Computed values

When Ca₂PbCl₆ (space group P3̄1m) is calculated with HSE06+D3, the calculated E_gap is 5.1 eV.